Calculated properties

[r²SCAN on HSE06 geometries] diamond cubic Si (space group Fd-3m, no. 227), zinc–carbon defect pair (Zn_{Si}–C_{Si}), charge -1, spin 1/2, about Cs symmetry, nucleus: Si with 4 Si at 2.35 to 2.36 Å, 3.88 Å from the atom with the most spin, mean of 2 alike (remark: the isotropic part lacks core polarization): Fermi-contact hyperfine coupling a for silicon-29 = -10.5 MHz, ²⁹Si dipolar hyperfine coupling T (A∥ = a_iso + 2T) = -2.71 MHz
[DD-PBE0 on HSE06 geometries] β-CSi, silicon self-interstitial (Si_{i}), 3C polytype, charge +1, spin 1/2, about Cs symmetry, nucleus: Si with 3 C at 1.75 to 1.95 Å and 4 Si at 2.14 to 2.48 Å, part of the defect and with the most spin (remark: this charge is never the stable one; the state is in doubt; the isotropic part lacks core polarization): Fermi-contact hyperfine coupling a for silicon-29 = -546 MHz, ²⁹Si dipolar hyperfine coupling T (A∥ = a_iso + 2T) = -45.6 MHz
[HSE] β-N4Si3 (space group P63/m, no. 176), hydrogen–vacancy defect pair (H_{i}–V_{N}), charge -1, spin 1/2, on the N site with 3 Si at a mean 1.74 Å, about C1 symmetry, nucleus: Si with 4 N at 1.71 to 1.74 Å, 5.48 Å from the atom with the most spin (remark: this charge is never the stable one; the isotropic part lacks core polarization): Fermi-contact hyperfine coupling a for silicon-29 = -36.0 MHz, ²⁹Si dipolar hyperfine coupling T (A∥ = a_iso + 2T) = -2.06 MHz